Calculated properties

Cu$_2$ZnSiS$_4$ (Pmn2$_1$, no. 31) by an optimally tuned hybrid (PBE-based) => tuned share of exact exchange at short range 26.1 %, spread of the Wannier function that it's tuned on 3.69 Å²
BeGeN$_2$ (Pna2$_1$, no. 33) by an optimally tuned hybrid (PBE-based) => tuned share of exact exchange at short range 25.2 %, spread of the Wannier function that it's tuned on 1.34 Å²
Ag$_2$GaAlSe$_4$ (I$\bar{4}$, no. 82) by an optimally tuned hybrid (PBE-based) => tuned share of exact exchange at short range 33.6 %, spread of the Wannier function that it's tuned on 2.43 Å²
pyrochlore Y$_2$Ge$_2$O$_7$ (Fd$\bar{3}$m, no. 227) by an optimally tuned hybrid (PBE-based) => tuned share of exact exchange at short range 26.3 %, spread of the Wannier function that it's tuned on 1.01 Å²